compound & space group & system & theory & remark & result \\
\hline
AgSnSb & P3m1 & ε$_{biax}$ = +0.5% in the (0001) plane & PET-OMAD-S (machine-learned potential) & - & volume 24.3 Å³ per atom \\
Fe2Pd5Ni3 & C2/m & - & EAM (force field) & - & lowest optical phonon at the zone centre (negative if imaginary) 72.64 cm⁻¹ \\
Zr3Te2Se & R32 & - & GGA-PBEsol & - & volume 22.1 Å³ per atom \\
LaScO3 & R-3c & - & GGA-PBEsol & - & formation energy -3.62 eV per atom \\
Mg$_2$PbH$_6$ & P-31m & - & GGA-PBEsol & - & computed smallest direct gap 1.365 eV \\
Ga5N3As2 & R3m & - & GGA-PBEsol & - & volume 15.4 Å³ per atom \\
Ag$_2$NiAl$_3$ & P3m1 & - & EAM (force field) & doubtful: it relaxed to a cell whose proportions differ from the given one's by over 8%; without LO-TO splitting & highest zone-center phonon 278 cm⁻¹ \\
Ta$_2$Ni$_3$PdAu$_2$ & Ibam & Ibam ordering, 50% unlike pairs & r2SCAN+rVV10 & - & density of states within about 0.4 eV of the Fermi level 0.706 states/eV per atom \\
Ga$_3$Te$_2$Se$_2$ & C2/m & - & HSE & - & formation energy -0.34 eV per atom \\
HfZrPtS6 & Cm & on the lattice of HfZrPtSe6 & r2SCAN+rVV10 & - & mean distance to the nearest neighbour 2.490 Å; mean distance from the S site to its 3 nearest neighbours 2.533 Å \\
LaHfP$_2$ & R-3m & - & AM05 & - & bulk modulus 111 GPa \\
CsRbI$_2$O$_6$ & Pm & - & DD-RSH-CAM & - & computed band gap 5.90 eV \\